Task: estimate the r2SCAN result for HfTa₅Ru₆ [Cmmm].
Answer: 5d-projected electron count per Hf site in the occupied bands 2.9, occupied Hf 5d band center relative to the Fermi level -3.18 eV, 5d-projected electron count per Ta site in the occupied bands 3.8, occupied Ta 5d band center relative to the Fermi level -3.46 eV, 4d-projected electron count per Ru site in the occupied bands 7.3 and occupied Ru 4d band center relative to the Fermi level -3.37 eV